Compound	Case	Theory	Remark	Result
alpha-cristobalite SiO2 (101) surface carrying 4.9 × 10¹⁴ single silanols/cm²	band of the antisymmetric Mo-Cl stretch of Cl bonded to Mo (the higher in wavenumber of 2 such; one mode per cell) at the reacting site before the step O-MoCl4* + AlEt3 → O-MoEtCl3* + AlEt2Cl (earlier: MoCl5 binds at O-H and loses Cl as HCl), cell area 1.6 nm²	r2SCAN+rVV10	not checked against measurements	infrared intensity (per cell, field normal to the surface) 0.3 km/mol
amorphous InGaZnO4 with 6.9 OH per nm²	band of the O-H stretch of OH bonded to Ga (one mode per cell) at the reacting site before the step O-Si(SiCl3)Cl2* + H2O → O-Si(SiCl3)Cl(OH)* + HCl (earlier: Si2Cl6 binds at O-H and loses Cl as HCl; SiCl3 = trichlorosilyl), 1.2 nm² cell	rev-vdW-DF2	not checked against measurements; one small patch, and a learned potential made the glass	infrared intensity (per cell, field normal to the surface) 3.0 km/mol
adsorbate-free Si(001)-(2x1)	band of the twist of GeH2 bonded to two Ge (one mode per cell) at the reacting site after the step Ge2H6(g) → Ge2H5* + H* (at the two atoms of one dimer (bare Si and bare Ge)), cell area 2.4 nm²	r2SCAN+rVV10	not checked against measurements; the product may have lower forms	infrared intensity (per cell, field normal to the surface) 0.3 km/mol
bare Ru(0001)	band of the rock of CH3 bonded to C (2 modes per cell) at the reacting site before the step Et* → CH2=CH2* + H* (earlier: Et is adsorbed alone), 1.0 nm² cell	rev-vdW-DF2	not checked against measurements	infrared intensity (per cell, field normal to the surface) 0.7 km/mol
hydroxylated α-Al2O3(0001) with a bridging OH density of 15.3 nm⁻²	band of the wag of SiH2 bonded to Cl and O (mixed with the scissor of SiH2 bonded to Cl and O; one mode per cell) at the reacting site after the step O-H* + SiH2Cl2 → O-SiH2Cl* + HCl, cell area 1.4 nm²	rev-vdW-DF2	not checked against measurements; the product may have lower forms	infrared intensity (per cell, field normal to the surface) 11 km/mol
β-Si3N4(0001) with 6.0 NH2/nm² and 6.0 NH/nm²	band of the N-H stretch of NH bonded to two Si (one mode per cell) at the reacting site after the step N-H* + HfCl4 → N-HfCl3* + HCl, cell area 1.5 nm²	PBEsol	not checked against measurements; the product may have lower forms; rough, from few k-points	infrared intensity (per cell, summed over both in-plane directions) 15 km/mol